Q: What does HSE06 give for B on Si's site next to B on Si's site in 3C-SiC (space group F-43m) (in its lowest form at each charge) (remark: a charge isn't stable at this strain; not checked against measurements)?
A: The change in defect formation energy at -2% biaxial strain in the (001) plane, most favorable orientation, charge state -1, Fermi level at the VBM is -538 meV.

Q: What does HSE06 give for a pair made of substitutional B and substitutional Zn in Si (most stable geometry for each charge state) (remark: the spin is unsure; it may have changed its form)?
A: The change in defect formation energy at -2% biaxial strain in the (001) plane, most favorable orientation, charge state 0 is -295 meV.